Calculated properties

| crystal | symmetry | case | functional | result |
|---|---|---|---|---|
| hexagonal Mo₃Y₂N₆ | P6₃/mcm | - | r2SCAN meta-GGA | mass density 7.03 g/cm^3; formation energy ΔEcp relative to the most competing phases -64 meV/atom; E_coh 6.06 eV/atom |
| monoclinic Ti₃₅N₃₆ | P2/m | - | r2SCAN meta-GGA | E_form -1.93 eV/atom |
| orthorhombic Zn₂PtNb₄ | Cmmm | - | r2SCAN meta-GGA | E_form -0.32 eV/atom |
| orthorhombic TaLa₂NaRb₄O₈ | Cmce | - | HSE06 hybrid DFT | theoretical energy gap 4.30 eV |
| orthorhombic cesium tetrathiotungstate (Cs₂WS₄) | Pnma | (001) surface, against: water | band alignment (HSE06, as a correction to r2SCAN+rVV10) | CBM energy above the H⁺/H₂ level at pH 7 (HSE06) 1.52 eV; HSE06 driving force for water oxidation at pH 7 0.26 eV; lesser of the H₂ and O₂ evolution margins in neutral water at the lowest-energy facet with the HSE06 hybrid functional 0.26 eV |
| orthorhombic lithium dihydrogen arsenate (LiH₂AsO₄) | Pna2₁ | - | r2SCAN+D4 | magnetic moment per atom 0.00 μB/atom |
| rhombohedral Zr₃Sb₂N₂ | R3̄m | - | r2SCAN meta-GGA | E_form -1.23 eV/atom |
| VMoN3 | Cmcm | - | r2SCAN meta-GGA | mass density 6.44 g/cm^3; formation energy ΔEcp relative to the most competing phases 169 meV/atom; E_coh 5.57 eV/atom; density of states at the Fermi level 0.41 per eV per atom |